Calculated properties

the barium cerium silver chloride BaCeAg2Cl8 (P-1) was studied in r²SCAN+rVV10, where its E(VB) − E(VB−1) equals 0.05 eV.

Within r²SCAN, Zr3Co2NiAl3 (P-62m) is found to have a ΔH_f of -0.6 eV per atom.

the titanium tin selenide TiSnSe4 (P2/m) was studied in r²SCAN+rVV10, where its PDOS(E_F) of titanium 3d orbitals per eV per atom of Ti equals 0.18, its PDOS(E_F) of tin 5s orbitals per eV per atom of Sn equals 0.096, its PDOS(E_F) of tin 5p orbitals per eV per atom of Sn equals 0.020 and its PDOS(E_F) of selenium 4p orbitals per eV per atom of Se equals 0.32.

Ti2PdCu (I4/mmm) was studied in r²SCAN, where its real part of the dielectric constant at a wavelength of 633 nm equals -5.5 and its imaginary part of the dielectric function at 633 nm equals 13.